DFT results

Calculations on a ferroelectric o-phase (Pca21) Hf$_{0.5}$Zr$_{0.5}$O$_2$ (001) layer between two grounded Ti-terminated TiN (111) contacts (8 cation planes thick, ordered alloy, rock-salt TiN strained to fit the film, abrupt single-domain model, polarization counted from cubic fluorite, with 1/2 H added for each outermost cation at its top interface, polarized away from the top interface) with PBEsol on r2SCAN+rVV10 geometries (remark: the same calculation in HSE06 missed its lab check; the film became distorted at an interface) yield an electron barrier (interface that the polarization points away from) of 0.86 eV, an electron barrier (interface that the polarization points toward) of 0.33 eV, a hole barrier (interface that the polarization points away from) of 3.15 eV and a hole barrier (interface that the polarization points toward) of 3.68 eV.

With r2SCAN on PBEsol geometries, we obtain for antimony atoms randomly occupying ruthenium lattice sites in Ru (space group P6$_3$/mmc, #194) (3.1 per 100 lattice sites) a rough share of the projected density of states at the Fermi level (on Ru) of 100 % and a rough share of the projected density of states at the Fermi level (on Sb) of 0.0 %.

With DFT-r2SCAN, we obtain for a freestanding 0.85 nm (100) film of molybdenum nitride Mo$_2$N (space group I4$_1$/amd, #141) (4 atomic layers) (remark: this method missed its lab check on elements' work functions) a work function of 3.96 eV.

With harmonic transition-state theory on rev-vdW-DF2, we obtain for the reaction Rh(acac)(cod)* + O* → Rh(CH3C(O)CHC(CH2)O)(cod)* + OH* on Rh(100) (acac: acetylacetonate, cod: 1,5-cyclooctadiene) (remark: this method missed its lab check on barriers) a log10 of the forward rate constant in s⁻¹ (200 °C, per site at unit coverages) of 3.5, a log10 of the forward rate constant in s⁻¹ (300 °C, per site at unit coverages) of 5.1 and a log10 of the forward rate constant in s⁻¹ (400 °C, per site at unit coverages) of 6.2.

Calculations on the reaction AlMe2Cl → AlMeCl* + Me* (dissociative adsorption) on clean monoclinic HfO$_2$ ($\bar{1}$11) surface (1.31 nm² cell) with RPBE//r2SCAN+rVV10 (remark: r2SCAN+rVV10 missed its lab check on barriers; a higher saddle may lie on the way; other bonds change too) yield an activation barrier (from the adsorbed state) of 0.87 eV, a transition-state energy (relative to the separated reactants) of -0.46 eV and a reverse barrier of 0.19 eV.

Calculations on cleavage along a (10$\bar{1}$0) plane doped with Ge at Al sites in aluminum nitride AlN (space group P6$_3$mc, #186) (wurtzite structure, 1.62 Ge per nm² or 1 per 4 primitive cells of the plane, neutral cell, cut between atomic planes 1.79 Å apart, with Al and N outermost on both sides) with DFT-r2SCAN yield a rigid separation energy (rigidly separated, far apart) of 5.270 J/m².

Calculations on an H atom (neighbours In at 1.75 Å (which has 3 O), In at 2.23 Å (6 O); nearest O at 2.38 and 2.46 Å) at interstitial H (charge -1; as H on metal; nearest metals In at 1.7 Å, In at 2.2 Å, In at 2.6 Å, In at 2.8 Å and In at 2.9 Å) in non-crystalline In$_2$O$_3$ with LAK on r2SCAN geometries (remark: such values missed their lab check, which had only other elements; a learned potential made the glass; usually not the lowest form at this charge) yield a quadrupole coupling C_Q of ²H of 0.065 MHz and a field-gradient asymmetry η of 0.10.

Calculations on a single Sb atom adsorbed at a close-packed step of W(110) with transition-state theory on RPBE with r2SCAN+rVV10's prefactor (remark: the same calculation in r2SCAN+rVV10 missed its lab check on barriers) yield a rate per path of hopping along the step's foot (25 °C) of 22000 s⁻¹, a rate per path of hopping along the step's foot (100 °C) of 870000 s⁻¹, a rate per path of hopping along the step's foot (250 °C) of 5.7e+07 s⁻¹ and a rate per path of hopping along the step's foot (400 °C) of 5.8e+08 s⁻¹.

With ωB97X-D3(BJ), we obtain for gaseous In(CH3C(O)O)(CH3)2 a dipole moment of 0.48 D.

With DFT-r2SCAN, we obtain for an O atom (bonded to 1 In and 2 Ga; 3.27 Å from the defect) at an O vacancy (charge +2; the missing O was bonded to 1 In and 2 Ga; nearest metals Ga at 2.1 Å, In at 2.3 Å, Ga at 2.4 Å, Ga at 3.0 Å and In at 3.5 Å) in amorphous indium-gallium oxide (1:1 In:Ga) (remark: such values missed their lab check; a learned potential made the glass) a quadrupole coupling C_Q of ¹⁷O of 6.00 MHz and a field-gradient asymmetry η of 0.23.

With DFT-PBEsol, we obtain for randomly placed Ru atoms on W sites in WC (space group P-6m2) (2.9 per 100 lattice sites, or 6% of the W sites) a typical distance from Ru to the nearest Ru of 5.17 Å, a typical distance from Ru to the nearest W of 2.82 Å, a typical distance from Ru to the nearest C of 2.18 Å, a typical distance from W to the nearest W of 2.82 Å, a typical distance from W to the nearest C of 2.18 Å and a typical distance from C to the nearest C of 2.81 Å.

Calculations on the reaction Ni(CH2CHCH2)(Cp)* → Ni(CH2CHCH)(Cp)* + H* on Ni/Si-terminated NiSi(111) precovered with 2.6 Si per nm² (1.16 nm² cell) with rev-vdW-DF2 (remark: this method missed its lab check on clean surfaces' barriers) yield an activation barrier from the adsorbed reactant of 1.17 eV.

With PBEsol on r2SCAN geometries, we obtain for one impact of a neutral 25 eV Ar atom on bare Al(100) surface (incident along the normal, on a line that passes 1.06 Å from Al at the top and 1.96 Å from Al at the top, slab at 0 K, at the moment of the greatest force on the projectile) (remark: not checked against measurements; one trajectory, not a mean) a potential energy (relative to the slab at rest and the projectile far away) of 8.48 eV.

Calculations on aqueous-phase acidic hydrolysis of the silicon–nitrogen bond by H$_3$O⁺ in silicon nitride modeled as the SiF$_3$-NHSiF$_3$ cluster (3 further explicit waters, etchant at 1 mol/L, associative path) with ωB97M-V/C-PCM//B3LYP-D4 (remark: this method missed its lab check; the change with temperature is unreliable; probably too high, as the hydronium must stay beside the bond; ωB97M-V's Si-N barriers are far below those from measured etch rates) yield a log10 of the Eyring rate per bond in s⁻¹ (80 °C, 1 mol/L of etchant) of 1.0 and a log10 of the Eyring rate per bond in s⁻¹ (160 °C, 1 mol/L of etchant) of 1.3.

Calculations on an O atom (bonded to 3 In and 1 Ga; 2.69 Å from the defect) at an O vacancy holding one H (charge -1; as H on metal; the missing O was bonded to 2 In and 2 Ga; nearest metals In at 1.9 Å, Ga at 2.1 Å, In at 2.2 Å, Ga at 2.3 Å and Ga at 3.4 Å) in amorphous In-Ga oxide (In:Ga = 2:1) with DFT-r2SCAN (remark: such values missed their lab check; a learned potential made the glass; it may ionize in a larger cell; metals trap two of the electrons, and in HSE06 such forms are almost never as stable as charge +1; includes a lasting rearrangement of the glass) yield a quadrupole coupling C_Q of ¹⁷O of 1.51 MHz and a field-gradient asymmetry η of 0.35.

With ωB97M-V/C-PCM//B3LYP-D4, we obtain for Si–N bond rupture upon HF attack on the silicon nitride model compound SiF$_3$-N(SiH$_3$)$_2$ in aqueous media (2 further explicit waters, etchant at 1 mol/L, associative path) (remark: this method missed its lab check; the change with temperature is unreliable; ωB97M-V's Si-N barriers are far below those from measured etch rates) a log10 of the Eyring rate per bond in s⁻¹ (80 °C, 1 mol/L of etchant) of 5.0.

With DFT-HSE06, we obtain for cadmium at a substitutional site in Ge (at the measured lattice, charge 0, spin 1, about C3v symmetry, nucleus: Ge with 4 Ge at 2.44 to 2.45 Å, 3.93 Å from the atom with the most spin, mean of 3 alike) (remark: probably depends on the cell's size; sensitive to the k-mesh; the isotropic part lacks core polarization) an isotropic ⁷³Ge hyperfine coupling a of -1.06 MHz and an axial ⁷³Ge hyperfine coupling b (A∥ = a + 2b) of -0.75 MHz.

With r2SCAN+rVV10 with HSE06 band edges, we obtain for interstitial Al in MgZnSe2 (space group P-4m2) (an ordered alloy, in the growth that favours it most, with chemical potentials relative to the elements of -0.1 eV for Al) (remark: a lower state may be missing; not checked against measurements) a formation energy with Fermi level at valence band top (charge +1) of 1.25 eV, a formation energy with Fermi level at valence band top (charge 0) of 3.66 eV, a formation energy with Fermi level at valence band top (charge -1) of 6.41 eV, a formation energy with Fermi level at valence band top (charge -2) of 9.70 eV and a formation energy with Fermi level at valence band top (charge -3) of 13.28 eV.

With PBEsol on HSE06 geometries, we obtain for the vacancy–hydrogen complex (V$_\text{P}$–H$_\text{i}$) in gallium phosphide GaP (charge +1, spin 1/2, about Cs symmetry) (remark: this charge is never the stable one) a net spin on all the Ga atoms of 0.60 electrons, a net spin on all the H atoms of 0.11 electrons and a net spin on all the P atoms of 0.29 electrons.

With DFT-r2SCAN, we obtain for an O atom (bonded to 4 In; 3.65 Å from the defect) at interstitial H (charge +1; as a hydroxyl; nearest metals In at 2.4 Å, In at 2.6 Å, Ga at 2.8 Å, In at 2.8 Å and In at 3.0 Å) in amorphous indium-gallium oxide (3:1 In:Ga) (remark: such values missed their lab check; a learned potential made the glass; includes a lasting rearrangement of the glass; the sign means little, as η is near 1) a quadrupole coupling C_Q of ¹⁷O of -2.80 MHz and a field-gradient asymmetry η of 0.95.

Calculations on the aqueous cleavage of the Si-O bond of Si(OH)F2-OSi(OH)3 (a cluster model of SiO2) by acid hydrolysis with H3O⁺ (3 further explicit waters, etchant at 1 mol/L, associative path) with ωB97M-V/SMD//B3LYP-D4 (remark: this method missed its lab check; probably too high, as the hydronium must stay beside the bond) yield an electronic energy of the third transition state relative to the separated reactants (H transfer) of 6.5 kJ/mol.

With LC-ωPBE, we obtain for a Si dangling bond backed by two Si and one Ge near the interface of the HfO$_2$/SiO$_2$ stack on Si$_{0.75}$Ge$_{0.25}$(001) strained to Si (0.4 Å into the Si0.75Ge0.25 from interface 1, the upper (001) face of Si0.75Ge0.25 against SiO2, total charge 0, reaction: Si• + HCl → Si-Cl + H) (remark: one path at one site in one model; an end point may not be fully relaxed; not checked against measurements) a reaction energy from separated reactants to separated products of 0.39 eV.

Calculations on the zinc–vacancy complex (Zn$_\text{Ga}$–V$_\text{O}$) in indium gallium zinc oxide InGaZnO$_4$ (space group P2/m, #10) (Ga and Zn ordered in rows, charge 0, spin 1/2, on the O site with 2 Ga and 2 Zn at a mean 1.99 Å, about Cs symmetry, nucleus: Zn with 4 O at 1.97 to 2.21 Å, with the most spin, mean of 2 alike) with r2SCAN on HSE06 geometries (remark: this charge is never the stable one) yield a quadrupole coupling eQVzz/h of ⁶⁷Zn of 26.8 MHz and a net spin on the atom (in its Voronoi cell) of 0.202 electrons.

Calculations on [CeF3(H2O)4] + F⁻ = [CeF4(H2O)3]⁻ + H2O in water with PBE0-D3(BJ)/SMD//B3LYP-D4 with no outer waters (remark: the same calculation in ωB97M-V/SMD missed its lab check; the method's mean absolute error on like measurements is 10.0 log units) yield a log10 of the binding constant at 25 °C of 10.3.